| Formula | Symmetry | System | Theory | Energy relative to the unstrained cell [meV/atom] | Mean in-plane stress, positive in tension [GPa] |
|---|---|---|---|---|---|
| Si4Ge3Sn | Cm | -3% biaxial strain in the (001) plane | DFT-HSE06 | 19.46 | -4.588 |